First-principles data

According to r²SCAN, BaLa2CuO5 in I4/mcm (remark: has imaginary modes; without LO-TO splitting) has an ω_max(Γ) of 614 cm⁻¹.